Formula & System & Method & Remark & Shortest Si–H distance between the molecule and the surface (Si in the molecule, H in the surface) [Å] \\
\hline
Si$_{0.5}$Ge$_{0.5}$(100)-(2×1):H (1 H per dimer atom) & SiCl4 adsorbed, 1.22 nm² surface unit cell & r²SCAN+rVV10 & one random arrangement of the alloy & 3.10 \\